{"compound": "La2Zr2O7 pyrochlore", "method": "r²SCAN", "F_vib(50 K) [meV/atom]": 57, "F_vib(100 K) [meV/atom]": 55, "F_vib(200 K) [meV/atom]": 45, "F_vib(298 K) [meV/atom]": 25, "F_vib(600 K) [meV/atom]": -71, "F_vib(1000 K) [meV/atom]": -255}
{"compound": "CaZnGe", "space_group": "P-6m2, No. 187", "method": "r²SCAN + SOC", "remark": "The undoped crystal's own electrons and holes change the coefficient by 10 μV/K or more up to 10²¹ per cm³ at 300 K, up to 10²¹ at 600 K and up to 10²¹ at 900 K, and the second set's often at heavier doping and lower temperature too. Those values, of which some even have their sign reversed, hang on the overlap, and on giving electrons and holes the same relaxation time. r2SCAN can close a real gap. HSE06 gives these bands no gap", "σ/τ (undoped, 300 K) [×10¹⁸ per Ω m s]": 97, "σ/τ (undoped, 600 K) [×10¹⁸ per Ω m s]": 97, "σ/τ (undoped, 900 K) [×10¹⁸ per Ω m s]": 100}
{"compound": "CaIn2SnO6", "space_group": "R3", "system": "at 300 K", "method": "r²SCAN", "a-axis lattice thermal conductivity [W m-1 K-1]": 11, "κL,b [W m-1 K-1]": 11, "LTC along the c-axis [W m-1 K-1]": 9.8}
{"compound": "ZnMo2O7", "space_group": "P21, No. 4", "method": "r²SCAN", "remark": "signs depend on the cell's orientation", "piezoelectric stress coefficient e14 [C m⁻²]": 0.19, "piezoelectric stress coefficient e16 [C m⁻²]": 0.00, "piezoelectric stress coefficient e21 [C m⁻²]": -0.33, "piezoelectric stress coefficient e22 [C m⁻²]": -0.18, "piezoelectric stress coefficient e23 [C m⁻²]": -0.34, "piezoelectric stress coefficient e25 [C m⁻²]": 0.02}